Simulation summary

When an O vacancy near the interface of amorphous Al2O3 on amorphous InGaZn4O7 (0.2 Å into the amorphous Al2O3 from interface 1, at a site bonded to 1 Al + 1 Ga + 2 Zn) is calculated with HSE (remark: one site in one model; one charge is only metastable; a nearby site is lower; a lower state of another sort isn't counted; not converged with the cell's size; a lower structure may be missing; this method missed its lab check), the +2/+1 CTL referenced to the VBM of amorphous InGaZn4O7 is 2.90 eV, the conduction band minimum of amorphous InGaZn4O7 minus the (+2/+1) charge transition level is -0.42 eV, the +2/+1 CTL referenced to the VBM of amorphous Al2O3 is 2.76 eV, the conduction band minimum of amorphous Al2O3 minus the (+2/+1) charge transition level is 2.68 eV, the +2/0 CTL referenced to the VBM of amorphous InGaZn4O7 is 2.55 eV and the conduction band minimum of amorphous InGaZn4O7 minus the (+2/0) charge transition level is -0.08 eV.